[LAK on r2SCAN geometries] P42/mnm SnO2 containing 8.6×10²⁰ W atoms/cm³ in place of 3.12% of the Sn atoms, periodic array of neutral dopants, at the undoped r2SCAN lattice, no spin-orbit coupling (remark: not checked against measurements): mean energy of the lowest majority-spin W d level in the conduction band (above the valence band edge) = 3.28 eV, bottom of the lowest majority-spin W d level in the conduction band (above the valence band edge) = 3.27 eV, top of the lowest majority-spin W d level in the conduction band (above the valence band edge) = 3.29 eV, occupation of the lowest majority-spin W d state in the CB = 4.0 %, share on W of the lowest majority-spin W d level in the conduction band = 70 %